Calculated properties

- PbZrO3 [Imma]: r²SCAN calculated direct band gap with SOC 2.38 eV
- Ba$_5$(BO$_3$)$_3$F [Pnma], 300 K: r²SCAN lattice thermal conductivity (κ$_l$) along [100] 0.96 W m⁻¹ K⁻¹, b-direction phonon thermal conductivity k$_{ph}$ 0.85 W m⁻¹ K⁻¹, LTC along the c-axis 0.90 W m⁻¹ K⁻¹
- Zr$_2$N$_2$S [P$\bar{3}$m1]: r²SCAN (remark: without LO-TO splitting) highest-frequency Γ mode without LO–TO splitting 587 cm-1
- NiRuSbO$_6$ [P$\bar{3}$1c], 600 K: r2SCAN+U lattice thermal conductivity along the a axis within a single 100 nm grain 4.1 W m⁻¹ K⁻¹, single-grain lattice thermal conductivity κ$_l$ (b axis, 100 nm grain) 4.1 W m⁻¹ K⁻¹, κ$_L$ ∥ c (within one 100 nm grain) 2.9 W m⁻¹ K⁻¹